Calculated properties

CuCrZrS4 (Cm, #8), at 300 K
functional: r²SCAN
frequency below which heat is carried (50%): 37 cm-1
frequency below which heat is carried (90%): 133 cm-1

KCdCl3 (Pnma, #62), at 300 K
functional: r2SCAN+rVV10
frequency below which heat is carried (50%): 36 cm-1
frequency below which heat is carried (90%): 107 cm-1

Ca2Mo3O8 (P6_3mc, #186), at 600 K
functional: r2SCAN+U
frequency below which heat is carried (50%): 61 cm-1
frequency below which heat is carried (90%): 187 cm-1

Cd2As3I (C2/c), at 300 K
functional: r2SCAN+rVV10
frequency below which heat is carried (50%): 26 cm-1
frequency below which heat is carried (90%): 92 cm-1

V7S8 (P-1, #2), at 600 K
functional: r²SCAN
frequency below which heat is carried (50%): 77 cm-1
frequency below which heat is carried (90%): 145 cm-1

layered perovskite KLaTiO4, at 300 K
functional: r²SCAN
frequency below which heat is carried (50%): 67 cm-1
frequency below which heat is carried (90%): 374 cm-1

RbMnF4 (P2_1/c, #14), at 300 K
functional: r2SCAN+U
frequency below which heat is carried (50%): 60 cm-1
frequency below which heat is carried (90%): 557 cm-1

NiMnS4 (C2/m, #12), at 300 K
functional: r2SCAN+rVV10
frequency below which heat is carried (50%): 92 cm-1
frequency below which heat is carried (90%): 157 cm-1

ZnP3 (Pmmn), at 600 K
functional: r²SCAN
frequency below which heat is carried (50%): 64 cm-1
frequency below which heat is carried (90%): 153 cm-1

NaSr3NbO6 (R-3c, #167), at 300 K
functional: r²SCAN
frequency below which heat is carried (50%): 57 cm-1
frequency below which heat is carried (90%): 164 cm-1

Sr2PtSnO6 (P21/c), at 600 K
functional: r²SCAN
frequency below which heat is carried (50%): 61 cm-1
frequency below which heat is carried (90%): 400 cm-1

Ta2AlC MAX phase, at 300 K
functional: r²SCAN
frequency below which heat is carried (50%): 110 cm-1
frequency below which heat is carried (90%): 170 cm-1